Computed values

Crystal  Symmetry  System  Method  Remark  Result
monoclinic HfO2  -  (Ca(Hf)–C(O)) defect complex, charge -1, spin 1/2, on the O site with 3 Hf at a mean 2.08 Å, about C1 symmetry, nucleus: O with 3 Hf at 2.05 to 2.09 Å, 2.76 Å from the atom with the most spin  r²SCAN on HSE06 geometries  in a test radical the isotropic part was over 25% off the all-electron value  isotropic ¹⁷O hyperfine coupling a -13.9 MHz; axial ¹⁷O hyperfine coupling b (A∥ = a + 2b) -4.93 MHz
corundum (Al2O3)  -  (F(O)–Ca(Al)) defect complex, charge +1, spin 1/2, about C1 symmetry, nucleus: O with 3 Al at 1.86 to 1.95 Å, 1 O at 2.12 Å and 1 Ca at 2.13 Å, 2.12 Å from the atom with the most spin  PBEsol on HSE06 geometries  -  isotropic ¹⁷O hyperfine coupling a -45.5 MHz; axial ¹⁷O hyperfine coupling b (A∥ = a + 2b) -58.6 MHz; quadrupole coupling eQVzz/h of ¹⁷O -4.76 MHz; net spin on the atom (in its Voronoi cell) 0.362 electrons
monoclinic ZrO2  P21/c  C on O's site next to N on O's site, charge +2, spin 1/2, on the O site with 3 Zr at a mean 2.09 Å and the O site with 3 Zr at a mean 2.09 Å, about C1 symmetry, nucleus: O with 4 Zr at 2.09 to 2.32 Å, 4.09 Å from the atom with the most spin  HSE06  -  isotropic ¹⁷O hyperfine coupling a -7.97 MHz; axial ¹⁷O hyperfine coupling b (A∥ = a + 2b) -2.66 MHz; quadrupole coupling eQVzz/h of ¹⁷O 0.74 MHz; field-gradient asymmetry η 0.52; net spin on the atom (in its Voronoi cell) 0.019 electrons; net s spin on the atom (in its PAW sphere) 0.001 electrons
hafnium zirconium oxide HfZrO4  Pc, no. 7  (Ta(Hf)–Ga(Hf)) defect complex, polar orthorhombic phase, Hf and Zr in alternate (001) planes, charge +1, spin 1/2, about C1 symmetry, nucleus: O with 2 Hf at 2.03 to 2.23 Å and 1 Zr at 2.15 Å, 2.61 Å from the atom with the most spin  HSE06  a lower, rearranged state exists  isotropic ¹⁷O hyperfine coupling a -15.0 MHz; axial ¹⁷O hyperfine coupling b (A∥ = a + 2b) -13.5 MHz; quadrupole coupling eQVzz/h of ¹⁷O 1.89 MHz; field-gradient asymmetry η 0.69; net spin on the atom (in its Voronoi cell) 0.076 electrons; net s spin on the atom (in its PAW sphere) 0.002 electrons
cubic Y2O3  Ia-3  Al on Y's site next to interstitial H, charge +2, spin 1/2, on the Y site with 6 O at a mean 2.28 Å, about C1 symmetry, nucleus: O with 1 Al at 1.82 Å and 3 Y at 2.38 to 2.60 Å, 2.93 Å from the atom with the most spin  PBEsol on HSE06 geometries  -  isotropic ¹⁷O hyperfine coupling a -3.62 MHz; axial ¹⁷O hyperfine coupling b (A∥ = a + 2b) -10.1 MHz; quadrupole coupling eQVzz/h of ¹⁷O -2.10 MHz; net spin on the atom (in its Voronoi cell) 0.065 electrons
α-quartz GeO2  P3121, no. 152  (H(i)–Al(Ge)) defect complex, charge +1, spin 1/2, about C1 symmetry, nucleus: O with 1 Al at 1.70 Å and 1 Ge at 1.73 Å, 2.7 Å from the atom with the most spin  r²SCAN on HSE06 geometries  HSE06, which gave the structure, may spread the hole too far; in a test radical the isotropic part was over 25% off the all-electron value  isotropic ¹⁷O hyperfine coupling a -22.7 MHz; axial ¹⁷O hyperfine coupling b (A∥ = a + 2b) -27.3 MHz
rutile SnO2  -  (Zn(Sn)–N(O)) defect complex, charge 0, spin 1/2, about C1 symmetry, nucleus: O with 1 N at 1.34 Å, 1 Zn at 2.15 Å and 1 Sn at 2.27 Å, part of the defect, 1.34 Å from the atom with the most spin  DD-PBE0 on HSE06 geometries  -  isotropic ¹⁷O hyperfine coupling a -29.7 MHz; axial ¹⁷O hyperfine coupling b (A∥ = a + 2b) -44.0 MHz; net spin on the atom (in its Voronoi cell) 0.243 electrons
monoclinic Ga2O3  -  (Li(Ga)–Fe(Ga)) defect complex, charge -1, spin 2, on the Ga site with 4 O at a mean 1.84 Å and the Ga site with 6 O at a mean 2.00 Å, about C1 symmetry, nucleus: O with 1 Fe at 1.70 Å, 1 Ga at 2.03 Å and 1 Li at 2.09 Å, 1.7 Å from the atom with the most spin  HSE06  -  isotropic ¹⁷O hyperfine coupling a -8.76 MHz; axial ¹⁷O hyperfine coupling b (A∥ = a + 2b) 12.5 MHz; quadrupole coupling eQVzz/h of ¹⁷O -7.65 MHz; field-gradient asymmetry η 0.35; net spin on the atom (in its Voronoi cell) 0.081 electrons; net s spin on the atom (in its PAW sphere) 0.004 electrons
ZrSiO4  I41/amd  N on O's site next to Y on Zr's site, charge 0, spin 1, about Cs symmetry, nucleus: O with 1 Si at 1.63 Å and 2 Zr at 2.15 to 2.30 Å, 2.6 Å from the atom with the most spin, mean of 2 alike  r²SCAN on HSE06 geometries  in a test radical the isotropic part was over 25% off the all-electron value  isotropic ¹⁷O hyperfine coupling a -9.97 MHz; axial ¹⁷O hyperfine coupling b (A∥ = a + 2b) -6.51 MHz
HfSiO4  I41/amd, no. 141  (Ti(Hf)–Al(Si)) defect complex, charge 0, spin 1/2, about Cs symmetry, nucleus: O with 1 Si at 1.63 Å, 1 Hf at 2.10 Å and 1 Ti at 2.26 Å, 2.7 Å from the atom with the most spin, mean of 2 alike  r²SCAN on HSE06 geometries  in a test radical the isotropic part was over 25% off the all-electron value  isotropic ¹⁷O hyperfine coupling a -6.01 MHz; axial ¹⁷O hyperfine coupling b (A∥ = a + 2b) -6.17 MHz
zinc oxide ZnO  -  (S(O)–N(O)) defect complex, charge +2, spin 1/2, about C1 symmetry, nucleus: O with 4 Zn at 1.96 to 1.99 Å, 3.05 Å from the atom with the most spin  DD-PBE0 on HSE06 geometries  -  isotropic ¹⁷O hyperfine coupling a -6.80 MHz; axial ¹⁷O hyperfine coupling b (A∥ = a + 2b) -4.22 MHz; quadrupole coupling eQVzz/h of ¹⁷O -0.39 MHz; net spin on the atom (in its Voronoi cell) 0.024 electrons
magnesium oxide MgO  -  (Sc(Mg)–Al(Mg)) defect complex, charge +1, spin 1/2, about C2v symmetry, nucleus: O with 1 Al at 1.96 Å and 5 Mg at 2.10 to 2.23 Å, 4.62 Å from the atom with the most spin, mean of 2 alike  HSE06  -  isotropic ¹⁷O hyperfine coupling a -6.22 MHz; axial ¹⁷O hyperfine coupling b (A∥ = a + 2b) -0.24 MHz; quadrupole coupling eQVzz/h of ¹⁷O -1.61 MHz; field-gradient asymmetry η 0.21; net spin on the atom (in its Voronoi cell) 0.002 electrons; net s spin on the atom (in its PAW sphere) 0.001 electrons
quartz (SiO2)  P3221, no. 154  (Mg(Si)–Mg(Si)) defect complex, charge -1, spin 1/2, about C1 symmetry, nucleus: O with 1 O at 1.32 Å and 1 Si at 1.70 Å, 1.32 Å from the atom with the most spin  r²SCAN on HSE06 geometries  in a test radical the isotropic part was over 25% off the all-electron value  isotropic ¹⁷O hyperfine coupling a -40.7 MHz; axial ¹⁷O hyperfine coupling b (A∥ = a + 2b) -49.8 MHz